First-principles data

Crystal, Symmetry, Case, Functional, Remark, Extrinsic diffusion activation energy (fixed vacancy concentration) [eV]
ditungsten carbide (W2C), P-31m, "Y diffusing by the vacancy mechanism, on the W sublattice, in a pair with one W vacancy", optB86b-vdW on r²SCAN geometries, the same calculation in r2SCAN missed its lab check, 2.88